First-principles data

alpha-cristobalite SiO2 (101) surface, single silanol coverage 4.9 /nm², reaction O-Hf(OMe)3* + H → O-Hf(OMe)2* + MeOH (ligand's removal by a hydrogen atom; following O-H* + Hf(OMe)4 → O-Hf(OMe)3* + MeOH; the grafted Hf is bonded to one O and one OH of the surface), in-plane supercell area 1.63 nm² by rev-vdW-DF2//r2SCAN+rVV10 (remark: not checked against measurements) -> activation barrier (from the adsorbed state) 0.39 eV, transition-state energy (relative to the separated reactants) 0.17 eV, reverse barrier (from the adsorbed products) 0.26 eV, overall barrier (largest rise from any state to a later one, desorption included) 0.82 eV
Si(111) with one H bonded to every outermost Si atom, etch step (*Si)GeH(OH)2 + HF(g) → *SiH + GeHF(OH)2(g) (HF breaking the last Ge-Si back bond), 1.15 nm² slab cell by rev-vdW-DF2//r2SCAN+rVV10 (remark: r2SCAN+rVV10 missed its lab check on barriers) -> activation barrier (from the adsorbed state) 1.83 eV, transition-state energy (relative to the separated reactants) 1.32 eV, reverse barrier (from the adsorbed products) 1.72 eV